First-principles data

Task: estimate the r2SCAN+rVV10 result for SmPtGeBr7 in P21/m.
Answer: E_form -1.16 eV per atom